Computed values

zinc-blende GeSi, substitutional S impurity at the Ge site, ordered host, defect in charge state 0
functional: DFT (PBEsol)
remark: rough, as its electronic state depends on the k-points
S–Si interatomic distance (4 closest Si neighbours): 2.46 angstrom